DFT results

We ran r2SCAN on Ba2Ir2AlIn7 (space group #10) and found that its average distance between In and its 2 nearest neighbours is 2.837 Å and its average distance between Al and its 2 nearest neighbours is 2.393 Å.

We ran LDA on a neutral cadmium antisite on the zinc site (Cd_Zn) (site 2 of 2) in MgCdZn4O6 (space group #143) (pure-element reservoirs, 36-atom supercell) (remark: doubtful: it includes the strain energy of another functional's geometry) and found that its E_form is 1.36 eV.

We ran LDA on Rh2PdZn3 (space group #123) (remark: doubtful: it includes the strain energy of another functional's geometry) and found that its formation energy per atom is -0.48 eV/atom.

We ran LDA on TaCo4Cu (space group F-43m) and found that its DOS near E_F (about ±0.4 eV) is 1.368 states/eV per atom, its spin polarisation of the electronic states near the Fermi level is -36.57 % and its largest single-site spin moment (m_max) is 0.595 μB.